[rev-vdW-DF2] adsorbed CF₂ on Ru(0001) with preadsorbed C at 3.9 atoms/nm², slab area 1.02 × 10⁻¹⁴ cm² per cell (remark: the search may have missed a lower arrangement of the layer): closest C(ads)–Ru(surf) contact = 2.07 angstrom, longest F–C bond in the adsorbed species = 1.40 angstrom